First-principles data

At the harmonic transition-state theory on r2SCAN+rVV10//rev-vdW-DF2 level, the reaction Rh(CH2CHCH)(CO)2* → Rh(CO)2* + CH2CHCH* on Rh(100) (remark: the same calculation in rev-vdW-DF2 missed its lab check on barriers) shows a log10 of the forward rate coefficient in s⁻¹ at 200 °C of 11.0, a log10 of the forward rate coefficient in s⁻¹ at 300 °C of 11.4, a log10 of the forward rate coefficient in s⁻¹ at 400 °C of 11.6 and a log10(k_rev/s⁻¹) at 300 °C, per site at unit coverages of 8.4. According to harmonic transition-state theory on r2SCAN+rVV10//rev-vdW-DF2, W(CH₃)₆* + H* → W(CH₃)₅* + CH₄* on Si-terminated tetragonal WSi₂(112) at a precoverage of 7.2 H/nm² (surface cell area 1.24 nm²) (remark: the same calculation in rev-vdW-DF2 missed its lab check on clean surfaces' barriers; the layer rearranges into a higher form than its reference, and a lower one may exist; may be too fast, as any rise to the separated fragments isn't counted) has a log10 of the forward rate constant in s⁻¹ at 200 °C, per site at unit coverages of 7.2, a log10 of the forward rate constant in s⁻¹ at 300 °C, per site at unit coverages of 8.1 and a log10 of the forward rate constant in s⁻¹ at 400 °C, per site at unit coverages of 8.7. According to harmonic transition-state theory on RPBE//rev-vdW-DF2, dissociation of adsorbed SiCl₄ into SiCl₃* and Cl* on Si-terminated MoSi₂(112) (tetragonal phase) bearing 2.4 (CH₃)₃CN per nm² (surface cell area 1.65 nm²) (remark: the barrier may be too high, as the path starts above the reactants' lowest state; the surface itself rearranges; the layer rearranges into a higher form than its reference, and a lower one may exist; the barrier may be too low, as DFT didn't follow the whole path; may be too fast, as any rise to the separated fragments isn't counted; the reactant is unbound in this method, so this means little) has a log10 of the forward rate coefficient in s⁻¹ at 200 °C of -6.3, a log10 of the forward rate coefficient in s⁻¹ at 300 °C of -2.8 and a log10 of the forward rate coefficient in s⁻¹ at 400 °C of -0.4. At the harmonic transition-state theory on r2SCAN+rVV10//rev-vdW-DF2 level, the reaction Al(CH3)2Cl* → Al(CH3)2* + Cl* on Al/Ni-terminated NiAl(110) precovered with 22.4 Ni per nm² (0.94 nm² cell) (remark: the same calculation in rev-vdW-DF2 missed its lab check on clean surfaces' barriers; the surface itself rearranges; may include the slab's own magnetism; the program warned about an electronic state; the layer rearranges into a higher form than its reference, and a lower one may exist) shows a log10 of the forward rate coefficient in s⁻¹ at 200 °C of 9.3, a log10 of the forward rate coefficient in s⁻¹ at 300 °C of 10.0 and a log10 of the forward rate coefficient in s⁻¹ at 400 °C of 10.5.